Formula  Space group  System  Theory  Remark  CBM depth below vacuum [eV]
CeZrO2S2  R3m  free-standing 2D crystal, 1-layer  LDA  doubtful  6.02
BiSb  R3m  (11-20) slab, 11.0-Å-thick slab  PBE+D3(BJ)  -  4.25